{"formula": "Cu2O(100) representing native copper oxide (bridging OH density 5.6 nm⁻²) versus methyl-functionalized a-SiO2 representing SiOCH (Si-CH3 density 2.8 nm⁻², OH density 1.4 nm⁻²)", "case": "initial uptake of bis(ethylcyclopentadienyl)ruthenium after the inhibitor butylphosphonic acid (100 Pa; a layer with a one-molecule gap in each cell wherever it stays, which leaves SiOCH with none), precursor at 10 Pa", "xc": "transition-state theory on HSE06-D3(BJ)//r2SCAN+rVV10 (no better than guessing on published processes)", "remark": "r2SCAN+rVV10 missed its lab check on sticking probabilities; first steps on ideal surfaces, not a film's selectivity; one patch of a glass that a learned potential made; the slab may have a lower form; this approach missed its lab check on selectivity; uptake on SiOCH may be too high; uptake on oxidised Cu is rough", "log10 of the uptake rate on oxidised Cu over that on SiOCH (250 °C)": -14.6, "log10 of the uptake rate on oxidised Cu over that on SiOCH (350 °C)": -12.9}